*BBB → *B2 + *B over Ru(0001) / RPBE//rev-vdW-DF2 / activation barrier relative to the adsorbed reactant 0.83 eV
reaction Mo((CH3)3CN)2(N(CH3)2)* → Mo((CH3)3CN)(N(CH3)2)* + (CH3)3CN* on Mo(110) / r2SCAN+rVV10//rev-vdW-DF2 (remark: the same calculation in rev-vdW-DF2 missed its lab check; the saddle has no imaginary mode on a rigid slab) / activation barrier relative to the adsorbed reactant 0.42 eV
surface reaction HCOOH_ads → CHOH_ads + O_ads on Rh(111) with 6.0 × 10¹⁴ cm⁻² of preadsorbed Cl, slab area 1.01 × 10⁻¹⁴ cm² per cell / rev-vdW-DF2 (remark: this method missed its lab check on clean surfaces' barriers) / activation barrier relative to the adsorbed reactant 1.57 eV / reverse reaction barrier with respect to separately adsorbed products 0.75 eV / apparent activation energy relative to the gas-phase reactant 0.88 eV / ΔETS relative to the clean surface (gas-phase reference for both) 0.59 eV